Calculated properties

compound; symmetry; system; theory; remark; result; measured
YGa2AlN4; Pmm2; -; r²SCAN+D3(BJ); -; static dielectric constant ε0 11.4; -
RuCoNiAl3; P4mm; (110) in-plane biaxial strain of +2%, no out-of-plane cell relaxation; MACE-MPA-0 (machine-learned potential); without LO-TO splitting; highest Γ-point phonon frequency 309 cm-1; -
Ni2AuSn; Cmcm; -; r²SCAN; -; "lattice parameter a 6.008 angstrom; lattice parameter b 8.895 angstrom; cell length c 4.328 angstrom; D_calc 12.44 g/cc; mean distance to the closest neighbouring atom 2.606 angstrom"; -
Ti4AgAl3; Pmmm; -; HSE06; -; calculated energy gap 0.00 eV; -
BaScF5; P4/mmm; -; r²SCAN; -; calculated lowest direct band-gap energy E_dir 5.784 eV; -
3R-WS2; R3m; -2.4% biaxial strain in the (0001) plane; HLE16; -; calculated lowest direct band-gap energy E_dir 2.011 eV; unstrained WS2 (3R, R3m): smallest direct gap = 2.06 eV (77 K, A exciton transition energy, exciton binding not added)
Cu2PbS2Se; Imm2; -; PET-MAD-S 1.6 (machine-learned potential); -; formation energy per atom -0.32 eV per atom; -
ordered In0.5Ga0.5AlO3; R3m; -; r²SCAN+D3(BJ); doubtful; harmonic mean of the directional hole effective masses 1.745 m₀; -